Calculated properties

[DFT-PBEsol] Zr2VC2N in No. 139: transverse elastic wave velocity in the polycrystal = 5.112 km s⁻¹, elastic-constant Debye temperature TD = 747.7 K